Computed values

| Formula | Case | Theory | Remark | Result |
|---|---|---|---|---|
| non-crystalline In-Zn oxide of metal composition In:Zn = 2:1 | In atom (bonded to 5 O; 3.87 Å from the defect) at two interstitial H from a split H2 (charge 0; as one H on metal and a hydroxyl; the metals nearest to either H are Zn at 1.6 Å, Zn at 1.7 Å, In at 2.6 Å, Zn at 2.6 Å and In at 2.6 Å) | HSE06 on r2SCAN geometries | such values missed their lab check, which had only other elements; a learned potential made the glass | ¹¹⁵In NMR quadrupolar coupling parameter C_Q -217 MHz |
| amorphous In-Ga-Zn oxide (In:Ga:Zn = 2:1:2) | In atom (bonded to 5 O; to 6 O without the defect; 2.35 Å from the defect) at an O vacancy (charge +2; the missing O was bonded to 3 In; nearest metals In at 2.3 Å, In at 2.4 Å, In at 2.5 Å, Zn at 3.2 Å and In at 3.4 Å) | HSE06 on r2SCAN geometries | such values missed their lab check, which had only other elements; a learned potential made the glass; includes a lasting rearrangement of the glass | ¹¹⁵In NMR quadrupolar coupling parameter C_Q 146 MHz |
| amorphous mixed oxide of indium, gallium and zinc in the atomic proportions 2:1:3 | In atom (bonded to 5 O at 2.05 to 2.20 Å), quenched, defect-free, sample ID 5 | HSE06 on r2SCAN geometries | such values missed their lab check, which had only other elements; a learned potential made the glass | ¹¹⁵In NMR quadrupolar coupling parameter C_Q 168 MHz |
| amorphous mixed oxide of indium, gallium and zinc in the atomic proportions 10:1:1 | In atom (bonded to 6 O; 3.97 Å from the defect) at an O vacancy holding one H (charge +1; as H on metal; the missing O was bonded to 2 In and 1 Ga; nearest metals In at 1.8 Å, In at 2.2 Å, Ga at 2.8 Å, In at 3.2 Å and In at 3.6 Å) | HSE06 on r2SCAN geometries | such values missed their lab check, which had only other elements; a learned potential made the glass | ¹¹⁵In NMR quadrupolar coupling parameter C_Q -202 MHz |
| amorphous In-Ga-Zn oxide (In:Ga:Zn = 2:3:1) | In atom (bonded to 6 O at 2.09 to 2.30 Å), defect-free, quenched sample 8 | DFT (r2SCAN) | such values missed their lab check, which had only other elements; a learned potential made the glass | ¹¹⁵In NMR quadrupolar coupling parameter C_Q -276 MHz; quadrupolar asymmetry parameter η_Q 0.53 |
| amorphous In-Ga oxide (In:Ga = 2:1) | In atom (bonded to 5 O and 1 H; to 6 O without the defect; 2.05 Å from the defect) at interstitial H (charge -1; as H on metal; nearest metals In at 1.8 Å, In at 2.0 Å, In at 2.1 Å, Ga at 3.2 Å and In at 3.5 Å) | HSE06 on r2SCAN geometries | such values missed their lab check, which had only other elements; a learned potential made the glass; usually not the lowest form at this charge | ¹¹⁵In NMR quadrupolar coupling parameter C_Q 333 MHz |
| amorphous In2O3 (a-In2O3) | In atom (bonded to 6 O at 2.15 to 2.38 Å) (the lower in coupling of 2 such), quenched, defect-free, sample ID 5 | HSE06 on r2SCAN geometries | such values missed their lab check, which had only other elements; a learned potential made the glass | ¹¹⁵In NMR quadrupolar coupling parameter C_Q -185 MHz |
| amorphous mixed oxide of indium, gallium and zinc in the atomic proportions 4:1:1 | In atom (bonded to 5 O at 2.04 to 2.54 Å), quenched, defect-free, sample ID 7 | DFT (r2SCAN) | such values missed their lab check, which had only other elements; a learned potential made the glass | ¹¹⁵In NMR quadrupolar coupling parameter C_Q 171 MHz; quadrupolar asymmetry parameter η_Q 0.66 |
| amorphous In-Ga-Zn oxide (In:Ga:Zn = 1:4:1) | In atom (bonded to 6 O; 2.92 Å from the defect) at an O vacancy with one H 2.6 Å away (charge -1; as H on metal; the missing O was bonded to 1 In and 2 Ga; the metals nearest to the vacant site are Ga at 1.4 Å, In at 1.9 Å, Ga at 2.1 Å, Zn at 3.1 Å and Ga at 3.4 Å) | HSE06 on r2SCAN geometries | such values missed their lab check, which had only other elements; a learned potential made the glass; metals trap two of the electrons, and in HSE06 such forms are almost never as stable as charge +1 | ¹¹⁵In NMR quadrupolar coupling parameter C_Q 245 MHz |
| amorphous mixed oxide of indium, gallium and zinc in the atomic proportions 3:2:1 | In atom (bonded to 5 O; to 6 O without the defect; 2.81 Å from the defect) at an O vacancy holding two H (charge 0; as two H on metals; the missing O was bonded to 2 In, 1 Ga and 1 Zn; nearest metals Zn at 1.7 Å, Ga at 2.0 Å, In at 2.8 Å, In at 2.8 Å and In at 3.2 Å) | HSE06 on r2SCAN geometries | such values missed their lab check, which had only other elements; a learned potential made the glass; includes a lasting rearrangement of the glass | ¹¹⁵In NMR quadrupolar coupling parameter C_Q 272 MHz |
| amorphous In-Ga oxide (In:Ga = 3:1) | In atom (bonded to 6 O; 3.29 Å from the defect) at interstitial H (charge -1; as H on metal; nearest metals In at 1.8 Å, In at 2.0 Å, Ga at 2.9 Å, In at 3.1 Å and In at 3.3 Å) | LAK on r2SCAN geometries | such values missed their lab check, which had only other elements; a learned potential made the glass; usually not the lowest form at this charge; the sign means little, as η is near 1 | ¹¹⁵In NMR quadrupolar coupling parameter C_Q 241 MHz |
| non-crystalline In-Zn oxide of metal composition In:Zn = 5:1 | In atom (bonded to 6 O at 2.13 to 2.28 Å) (the lower in coupling of 2 such), quenched, defect-free, sample ID 5 | HSE06 on r2SCAN geometries | such values missed their lab check, which had only other elements; a learned potential made the glass | ¹¹⁵In NMR quadrupolar coupling parameter C_Q 56 MHz |
| amorphous In-Ga oxide (In:Ga = 1:1) | In atom (bonded to 5 O; 3.30 Å from the defect) at an O vacancy holding two H (charge 0; as two H on metals; the missing O was bonded to 3 Ga; nearest metals Ga at 1.6 Å, Ga at 2.1 Å, Ga at 2.4 Å, In at 3.3 Å and Ga at 3.4 Å) | HSE06 on r2SCAN geometries | such values missed their lab check, which had only other elements; a learned potential made the glass; includes a lasting rearrangement of the glass | ¹¹⁵In NMR quadrupolar coupling parameter C_Q -182 MHz |
| amorphous mixed oxide of indium, gallium and zinc in the atomic proportions 5:1:6 | In atom (bonded to 6 O; 3.19 Å from the defect) at an O vacancy holding one H (charge -1; as H on metal; the missing O was bonded to 2 In and 1 Ga; nearest metals Ga at 1.6 Å, In at 1.7 Å, In at 2.4 Å, Zn at 3.3 Å and Zn at 3.7 Å) | HSE06 on r2SCAN geometries | such values missed their lab check, which had only other elements; a learned potential made the glass; it may ionize in a larger cell; metals trap two of the electrons, and in HSE06 such forms are almost never as stable as charge +1 | ¹¹⁵In NMR quadrupolar coupling parameter C_Q -210 MHz |
| amorphous In-Ga-Zn oxide (In:Ga:Zn = 2:1:1) | In atom (bonded to 6 O at 2.08 to 2.33 Å), defect-free, quenched sample 8 | HSE06 on r2SCAN geometries | such values missed their lab check, which had only other elements; a learned potential made the glass; the sign means little, as η is near 1 | ¹¹⁵In NMR quadrupolar coupling parameter C_Q -176 MHz |
| amorphous InGaZnO4 (a-InGaZnO4) | In atom (bonded to 5 O; 3.68 Å from the defect) at an O vacancy with one H 3.5 Å away (charge -1; as H on metal; the missing O was bonded to 3 In and 1 Ga; the metals nearest to the vacant site are In at 1.6 Å, In at 1.8 Å, In at 2.2 Å, Zn at 3.5 Å and Ga at 3.6 Å) | LAK on r2SCAN geometries | such values missed their lab check, which had only other elements; a learned potential made the glass; metals trap two of the electrons, and in HSE06 such forms are almost never as stable as charge +1 | ¹¹⁵In NMR quadrupolar coupling parameter C_Q -120 MHz |
| non-crystalline In-Zn oxide of metal composition In:Zn = 1:2 | In atom (bonded to 5 O; 2.78 Å from the defect) at interstitial H (charge -1; as a hydroxyl; nearest metals Zn at 2.2 Å, Zn at 2.5 Å, Zn at 2.6 Å, In at 2.8 Å and In at 2.9 Å) | DFT (r2SCAN) | such values missed their lab check, which had only other elements; a learned potential made the glass; it may ionize in a larger cell; metals trap two of the electrons, and in HSE06 such forms are almost never as stable as charge +1 | ¹¹⁵In NMR quadrupolar coupling parameter C_Q 243 MHz; quadrupolar asymmetry parameter η_Q 0.67 |
| amorphous mixed oxide of indium, gallium and zinc in the atomic proportions 3:1:2 | In atom (bonded to 6 O; 3.48 Å from the defect) at interstitial H (charge +1; as a hydroxyl; nearest metals Zn at 2.5 Å, In at 2.5 Å, In at 2.8 Å, In at 2.9 Å and Ga at 2.9 Å) | LAK on r2SCAN geometries | such values missed their lab check, which had only other elements; a learned potential made the glass | ¹¹⁵In NMR quadrupolar coupling parameter C_Q 98 MHz |